First-principles data

We ran r²SCAN on spinel zinc chromite (species: O2) and found that its energy required to liberate one O$_2$ molecule is 7.54 eV per molecule and its mass loss as O$_2$ in the first decomposition step is 6.9 %.
When BaAg$_2$Hg$_2$O$_4$ [P4/nbm] is calculated with r²SCAN, the energy required to liberate one O$_2$ molecule is 1.27 eV per molecule and the mass loss as O$_2$ in the first decomposition step is 2.0 %.
We ran r²SCAN on AgAlSi$_3$O$_8$ [P$\bar{1}$] (species: O2) and found that its energy required to liberate one O$_2$ molecule is 3.43 eV per molecule and its mass loss as O$_2$ in the first decomposition step is 3.0 %.
We ran r2SCAN+U on murdochite-type Ni$_6$MnO$_8$ [Fm$\bar{3}$m] (species: O2) and found that its energy required to liberate one O$_2$ molecule is 3.21 eV per molecule and its mass loss as O$_2$ in the first decomposition step is 2.2 %.